DFT results

reaction [Cu(NO3)(H2O)5]⁺ ⇌ [Cu(NO3)(OH)(H2O)3] + H2O + H⁺ in aqueous solution, ligand, in any protonation state: nitrate | LC-ωPBE-D3(BJ)/SMD//B3LYP-D4 with no outer waters and a literature proton hydration energy (remark: the same calculation in ωB97M-V/SMD missed its lab check; the method's mean absolute error on like measurements is 4.1 log units) | pKa at 25 °C: 4.9
aqueous deprotonation step [Pd(OH)3(H2O)]⁻ → [Pd(OH)4]²⁻ + H⁺ | ωB97M-V/SMD//B3LYP-D4 with no outer waters and a literature proton hydration energy (remark: this method missed its lab check; the method's mean absolute error on like measurements is 4.1 log units) | pKa at 25 °C: 12.6 | standard Gibbs energy of reaction at 25 °C: 71.8 kJ/mol
H⁺ release from H2CO3 forming HCO3⁻ in aqueous medium, ligand, in any protonation state: carbonate | DLPNO-CCSD(T)/CBS//B3LYP-D4 plus ωB97M-V/SMD solvation with no outer waters and a literature proton hydration energy (remark: the same calculation in ωB97M-V/SMD missed its lab check; the method's mean absolute error on like measurements is 3.2 log units) | pKa at 25 °C: 4.2
reaction [SnCl(H2O)3]⁺(aq) ⇌ [SnCl(OH)(H2O)2](aq) + H⁺(aq) | PBE0-D3(BJ)/SMD//B3LYP-D4 with 12 explicit outer waters (remark: the same calculation in ωB97M-V/SMD missed its lab check; the method's mean absolute error on like measurements is 2.2 log units) | pKa at 25 °C: 2.7